{"compound": "Sn3Ge3N8", "space_group": "Pm", "system": "In substituting for Sn (site 2 of 3), 1 in 6", "method": "LDA", "calculated largest Eg near the Fermi energy [eV]": 1.059, "calculated ε(lowest unoccupied) − ε(highest occupied) [eV]": 0.000}